{"formula": "Zr8CrFe2Pt", "sg": "C222", "xc": "r²SCAN", "remark": "doubtful: it includes the strain energy of another functional's geometry", "ΔE_mix vs. C222 Zr8Fe3Pt and C222 Zr8Cr3Pt [meV per atom]": -5.560}
{"formula": "orthorhombic PtFeCr2Zr8", "sg": "C222, orthorhombic", "xc": "r²SCAN", "remark": "doubtful: it includes the strain energy of another functional's geometry", "ΔE_mix vs. C222 Zr8Fe3Pt and C222 Zr8Cr3Pt [meV per atom]": -19.55}